{"compound": "Ba2 S6 U1", "space_group": "P42/nmc", "method": "r2SCAN+rVV10", "mean Bader atomic volume of barium [Å3]": 26.1, "mean Bader atomic volume of uranium [Å3]": 18.4, "mean Bader atomic volume of sulfur [Å3]": 27.1}
{"compound": "In3 Zr5", "space_group": "Fmmm", "method": "DFT (r2SCAN)", "mean Bader atomic volume of zirconium [Å3]": 19.7, "mean Bader atomic volume of indium [Å3]": 26.8}
{"compound": "Cu1 Ni2 Pt1", "space_group": "I-4m2", "method": "DFT (r2SCAN)", "mean Bader atomic volume of nickel [Å3]": 10.5, "mean Bader atomic volume of platinum [Å3]": 17.1, "mean Bader atomic volume of copper [Å3]": 10.3}
{"compound": "Ir4 Ru1 W5", "space_group": "P4/mmm", "method": "DFT (r2SCAN)", "mean Bader atomic volume of tungsten [Å3]": 13.3, "mean Bader atomic volume of ruthenium [Å3]": 15.2, "mean Bader atomic volume of iridium [Å3]": 16.7}
{"compound": "CeCmZr2O7", "space_group": "Imma", "method": "r2SCAN+U", "mean Bader atomic volume of cerium [Å3]": 17.5, "average Bader volume of Cm [Å3]": 17.2, "mean Bader atomic volume of zirconium [Å3]": 10.1, "mean Bader atomic volume of oxygen [Å3]": 14.1}
{"compound": "Ag1 Au2 Mg1", "space_group": "Pmmn", "method": "DFT (r2SCAN)", "mean Bader atomic volume of magnesium [Å3]": 5.7, "mean Bader atomic volume of silver [Å3]": 17.9, "mean Bader atomic volume of gold [Å3]": 22.8}
{"compound": "CrP2S6", "space_group": "R3", "method": "r2SCAN+rVV10", "mean Bader atomic volume of chromium [Å3]": 9.9, "mean Bader atomic volume of phosphorus [Å3]": 10.9, "mean Bader atomic volume of sulfur [Å3]": 25.8}
{"compound": "BaSrNi", "space_group": "P21/m", "method": "r2SCAN+rVV10", "mean Bader atomic volume of barium [Å3]": 47.5, "mean Bader atomic volume of strontium [Å3]": 46.2, "mean Bader atomic volume of nickel [Å3]": 30.9}
{"compound": "ordered Mg0.5Cd0.5Br2", "space_group": "R-3m", "method": "r2SCAN+rVV10", "mean Bader atomic volume of magnesium [Å3]": 6.0, "mean Bader atomic volume of cadmium [Å3]": 16.5, "mean Bader atomic volume of bromine [Å3]": 35.8}
{"compound": "Cu1 Ga6 Mg2", "space_group": "C2/m", "method": "DFT (r2SCAN)", "mean Bader atomic volume of magnesium [Å3]": 7.1, "mean Bader atomic volume of copper [Å3]": 17.2, "mean Bader atomic volume of gallium [Å3]": 20.8}
{"compound": "Ga1 Ir1 Sr4", "space_group": "C2/c", "method": "DFT (r2SCAN)", "mean Bader atomic volume of strontium [Å3]": 25.1, "mean Bader atomic volume of iridium [Å3]": 38.3, "mean Bader atomic volume of gallium [Å3]": 65.1}
{"compound": "Na2 S1", "space_group": "Pnma", "method": "DFT (r2SCAN)", "mean Bader atomic volume of sodium [Å3]": 10.0, "mean Bader atomic volume of sulfur [Å3]": 43.4}
{"compound": "Cu1 Fe2 Y6", "space_group": "Immm", "method": "DFT (r2SCAN)", "mean Bader atomic volume of yttrium [Å3]": 22.2, "mean Bader atomic volume of iron [Å3]": 28.1, "mean Bader atomic volume of copper [Å3]": 36.1}
{"compound": "Rb2W3O9(TeO3)", "space_group": "P31c", "method": "DFT (r2SCAN)", "mean Bader atomic volume of rubidium [Å3]": 28.4, "mean Bader atomic volume of tungsten [Å3]": 8.9, "mean Bader atomic volume of tellurium [Å3]": 16.6, "mean Bader atomic volume of oxygen [Å3]": 15.2}
{"compound": "NaCm(CO3)2", "space_group": "Pmc21", "method": "DFT (r2SCAN)", "mean Bader atomic volume of sodium [Å3]": 7.8, "average Bader volume of Cm [Å3]": 16.5, "mean Bader atomic volume of carbon [Å3]": 3.3, "mean Bader atomic volume of oxygen [Å3]": 13.9}
{"compound": "O6 Sc1 Sr2 V1", "space_group": "Fm-3m", "method": "DFT (r2SCAN)", "mean Bader atomic volume of strontium [Å3]": 15.9, "mean Bader atomic volume of scandium [Å3]": 7.9, "mean Bader atomic volume of vanadium [Å3]": 6.0, "mean Bader atomic volume of oxygen [Å3]": 12.8}